Crystal  Symmetry  Case  Theory  Remark  net magnetic moment of the simulation cell (spin only) [Bohr magnetons]  Largest single-site spin moment (m_max) [Bohr magnetons]
Mn2CoAl  F-43m  Au substituting for Al, 25% Au  r²SCAN+rVV10  doubtful: the run may have ended in a false, metastable or unconverged electronic or spin state  32.02  3.572
tungsten(VI) oxide  P4/nmm, No. 129  iridium-for-tungsten substitution, 1 of 8 replaced  r²SCAN  doubtful: the moment doesn't fit the electron count, so bands are partly filled on this k-mesh  2.849  1.193
HSbS2  P-1  neutral Sb-on-S antisite (next to 1 H), 32-atom cell  r²SCAN+D3(BJ)  doubtful  0.333  0.063
K₂TaNbO₆  Cm, No. 8  zirconium-for-niobium substitution, 1 of 4 replaced  r²SCAN+D3(BJ)  doubtful: the moment doesn't fit the electron count, so bands are partly filled on this k-mesh  0.778  0.052